Calculated properties

compound & space group & case & method & remark & result \\
\hline
CuIn$_{2}$Sb$_{2}$ & P2$_{1}$/c, No. 14 & - & r2SCAN & - & density of states within about 0.2 eV of the Fermi energy 0.338 states/eV per atom \\
CN$_{2}$O$_{2}$Y$_{2}$ & P$\bar{3}$m1, No. 164 & (11$\bar{2}$0) slab, thickness t = 5.5 Å & r2SCAN+rVV10 & - & surface energy σ 1.3 J m⁻² \\
B$_{4}$Co$_{4}$MgSc & P4/mmm, No. 123 & - & PBEsol & - & density of states within about 0.4 eV of the Fermi energy 0.432 states/eV per atom \\
SiTe & R-3m & Ni substituting for Si, 1 in 14 & optB86b-vdW & doubtful: it includes the strain energy of another functional's geometry & substitution energy 0.1 eV \\
In2Al2P3As & P3m1 & (11-20) surface, 4.0 Å film & PBEsol & - & CBM depth below vacuum 3.7 eV \\
AgPd$_{5}$Zn$_{4}$ & P4/mmm, No. 123 & neutral $\mathrm{Zn_{Pd}}$ (13-fold site), 40-atom supercell, referenced to the pure elements & vdW-DF2 & doubtful: it includes the strain energy of another functional's geometry & ΔE$_{f}$ 0.5 eV \\
FeTaTe3 & P21/m & sheet, 1 layer & PBEsol+DMFT & - & largest paramagnetic-state d-shell local moment at long times 1.872 μ_B; instantaneous d-shell moment (maximum over sites) 2.338 μ_B \\
ordered InP$_{0.5}$As$_{0.5}$ & Pmn2$_{1}$, No. 31 & - & revTPSS & doubtful: the gap is so narrow that the bands may be crossed or inverted & calculated direct gap E$_{g}$,dir 0.114 eV \\
Ni$_{5}$Si & Pmmn, No. 59 & - & MS-PBEl & - & magnetic moment 0.3 μB/atom \\
Ca3YPt4 & I4/mmm & - & HSE06 & - & density of states within about 0.4 eV of the Fermi energy 0.262 states/eV per atom \\
Mo$_{3}$S$_{5}$Te & - & $\mathrm{Se_{S}}$ (site 3 of 5) in a sheet, 1-in-15 replacement & HSE06 & doubtful & CBM depth below vacuum 3.5 eV \\
ScCu3Ga2 & P63/mmc & (10-10) surface, 10.7 Å film & r2SCAN & - & work function Φ 4.6 eV \\
IrSn & P$\bar{3}$m1, No. 164 & $\mathrm{Sr_{Ir}}$, 1-in-18 replacement & PBEsol & - & density of states within about 0.4 eV of the Fermi energy 0.434 states/eV per atom \\
S$_{5}$TeTi$_{3}$ & P3m1, No. 156 & - & r2SCAN+D3(BJ) & - & density of states within about 0.4 eV of the Fermi energy 0.350 states/eV per atom \\
RbSb$_{2}$Se$_{4}$ & P$\bar{1}$, No. 2 & - & HSE06 & - & unit-cell parameter a 7.062 Å; lattice constant b 6.937 Å; c lattice constant 9.721 Å; mass per unit volume 4.694 g/cm^3; mean nearest-neighbor separation 2.669 Å; minimum atomic pair distance r$_{min}$ 2.378 Å \\
Co$_{2}$Ge & Pnma, No. 62 & (100) slab, thickness t = 4.9 Å & MACE-MPA-0 (machine-learned potential) & - & surface energy σ 1.4 J m⁻² \\
AlVO4 & Cmcm & (110) surface, 4.5 Å film & r2SCAN & - & surface energy σ 0.7 J m⁻² \\
AlBaFSi & P4/nmm, No. 129 & (100) slab, thickness t = 8.4 Å & SevenNet-l3i5 (machine-learned potential) & - & surface energy σ 0.5 J m⁻² \\
rock-salt MgSe & - & $\mathrm{Ga_{Mg}}$, 1-in-16 replacement & HSE06 & doubtful: it includes the strain energy of another functional's geometry & substitution energy 2.7 eV \\
BiSO3F & P21/m & (001) surface, 12.9 Å film & HSEsol+SOC & doubtful: it includes the strain energy of another functional's geometry & surface energy σ 0.3 J m⁻² \\
ZnMoN2 & P63/mmc & - & HSE06 & - & calculated energy gap 1.0 eV \\
NTa$_{2}$Zr & P4/nmm, No. 129 & $\mathrm{B_{N}}$, 1-in-8 replacement & PBEsol & - & substitution energy 2.6 eV \\
Hf$_{2}$Ni$_{4}$Si$_{4}$Zr & Immm, No. 71 & - & PET-OMat-S (machine-learned potential) & - & bulk modulus K 170 GPa \\
Ca$_{4}$LaSr$_{2}$ & P3m1, No. 156 & - & MACE-MPA-0 (machine-learned potential) & without LO-TO splitting & top zone-centre optical mode 132 cm⁻¹ \\
Ag$_{8}$Au$_{2}$In & C2/m, No. 12 & - & r2SCAN & - & cell volume per atom 18 A^3/atom \\
Al$_{3}$Mo$_{2}$Zn$_{9}$ & P$\bar{3}$m1, No. 164 & neutral $\mathrm{Al_{Mo}}$, 42-atom supercell, referenced to the pure elements & r2SCAN & - & ΔE$_{f}$ 2.1 eV \\
Fe$_{2}$P$_{2}$TaV & Pmn2$_{1}$, No. 31 & - & r2SCAN & - & density of states within about 0.4 eV of the Fermi energy 0.522 states/eV per atom; enthalpy of mixing ΔH$_{mix}$ from the Pnma end members VFeP and TaFeP 6.727 meV atom⁻¹ \\
AuGeP$_{2}$ & I$\bar{4}$2d, No. 122 & (110) slab, thickness t = 5.9 Å & r2SCAN & - & work function Φ 5.2 eV \\
CoNi$_{2}$Si$_{5}$V & Imm2, No. 44 & (100) slab, thickness t = 5.7 Å & PBEsol & - & calculated energy gap 0.0 eV \\
NiRu & P3m1, No. 156 & (11$\bar{2}$0) slab, thickness t = 3.9 Å & r2SCAN & doubtful & work function Φ 4.3 eV \\
C$_{2}$Ta$_{3}$ & R$\bar{3}$c, No. 167 & - & HSE03 & - & density of states within about 0.2 eV of the Fermi energy 0.392 states/eV per atom \\
BaO$_{6}$PbTa$_{2}$ & Cmmm, No. 65 & $\mathrm{N_{O}}$ (6-fold site), 1-in-18 replacement & r2SCAN & - & unit-cell parameter a 5.759 Å; lattice constant b 5.762 Å; c lattice constant 8.181 Å; mean dopant–neighbour distance over the 2 closest atoms 1.976 Å; volumetric strain based on volume per atom 0.120 % \\